Computed values

Crystal; Symmetry; Method; Zn NQCC (absolute value) [MHz]; Highest nuclear quadrupole resonance frequency of zinc [MHz]; Principal component of the electric field gradient at the silicon site [×10²¹ V/m²]; Electric field gradient asymmetry η at the silicon nucleus
SrPt2ZnSi2; P-3m1; r²SCAN; 8.60; 2.58; 3.09; 0.00